When Sr-site Y (site 3 of 3) in Sc₄Sr₃O₉ (space group R3) (1 of 6 replaced) is calculated with DFT (PBEsol), the theoretical widest DOS gap near the Fermi level E_F is 3.021 eV and the theoretical HOMO-LUMO gap is 0.342 eV.

We ran r2SCAN meta-GGA on a (110)-oriented ordered Mg₀.₅Zn₀.₅Sc surface (space group Fm3̄m) (t_film = 9.7 Å) and found that its theoretical E_g is 0.00 eV.

We ran DFT (PBEsol) on a (010)-oriented Ga₄Ir₂Sr₃ surface (space group C2/m) (t_film = 4.5 Å) and found that its mean nearest-neighbour distance is 2.630 Å, its slab thickness d between the centres of the outermost atoms is 2.767 Å and its shortest interatomic contact is 2.358 Å.

When CsKMgPb (space group P21/m) is calculated with HSE06 hybrid DFT, the a-axis length is 7.182 Å, the unit-cell edge length b is 6.710 Å, the unit-cell parameter c is 7.744 Å and the conventional unit cell angle β is 105.6 deg.